First-principles data

ordered PbS$_{0.6}$Se$_{0.4}$ [R-3m, no. 166], -4.5% [0001] uniaxial strain
functional: r2SCAN+rVV10
volume: 26.9 Å³ per atom

Ru6ZnGaSn4 [P6/mmm]
functional: BLYP+SOC
net moment: 0.19 μB per atom

V$_{3}$Pd$_{4}$ [P6/mmm, no. 191]
functional: r²SCAN
lattice constant a: 4.802 Å
lattice constant c: 4.931 Å
density: 9.754 g/cm³
mean distance to the nearest neighbour: 2.511 Å

Cs$_{2}$AgAuTiS$_{4}$ [C222, no. 21], 0.5 GPa
functional: r²SCAN
longest distance from Ag to its first shell of neighbours: 2.556 Å
change in volume: -1.696 %